Compound & Symmetry & System & Functional & Result \\
\hline
La$_6$Mg$_2$FeCo & R3m & 57Fe Mössbauer spectrum & r2SCAN & δ$_{IS}$ (Fe, rel. to α-Fe) -0.37 mm/s; quadrupolar splitting for Fe -0.25 mm/s; EFG tensor eigenvalue V$_{zz}$ for Fe -1.53 ×10²¹ V/m²; η of the EFG at Fe 0.01 \\
C$_{10}$H$_{12}$MnN$_2$O$_6$ & C2/c & - & r²SCAN+rVV10 & m$_e$* (11° from a*) 2.9 m0; electron effective mass along b 4.2 m0; electron m* at 11° relative to the c axis 5.0 m0 \\